Computed values

## (001)-oriented Co₃Ni₂Si₁₀ surface in No. 12, 8.1 Å film
r²SCAN results
density of states within about 0.2 eV of the Fermi energy: 0.525 states/eV per atom

## HfVN₂ in No. 156, neutral vacant vanadium site, under +2.4% of biaxial strain in the (0001) plane, 36-atom cell, from the pure elements
GGA-PBEsol results
defect formation energy: 2.4 eV

## Na₂ReIBr₅, sheet
GGA-PBEsol results
E_vac − E_VBM: 6.1 eV

## CuInHfO₄ in No. 74
GGA-PBEsol results
remark: doubtful: a reported test of magnetic order or of stability may not show what is said of it
average volume per atom: 12 Å3/atom

## Li11Mg in P-6m2, Cd substituting for Li (site 4 of 6), 1 in 44
GGA-PBEsol results
a-axis lattice constant: 3.073 Å
c-axis length: 29.78 Å
average of the 12 shortest interatomic distances from the doping site: 3.017 Å
relative change in volume per atom: -1.326 %

## La₅Sn₃ in No. 193, Ga replacing Sn, 16.7% Ga
r²SCAN results
density of states within about 0.4 eV of the Fermi energy: 0.913 states/eV per atom

## (11-20)-oriented SiC₃ surface in No. 160, 8.5 Å film
PBE+rVV10L results
calculated band gap: 0.0 eV

## IrV, (110) film, about 8 Å thick, with Al for the outermost Ir
GGA-PBEsol results
work function φ: 4.5 eV